{"compound": "HfTiV2Ge2", "space_group": "I4mm, no. 107", "method": "PET-OMAD-S (machine-learned potential)", "volume [Å³/atom]": 15.4}
{"compound": "CoPtCu5", "space_group": "Cm, no. 8", "method": "DFT-PBEsol", "volume [Å³/atom]": 11.9}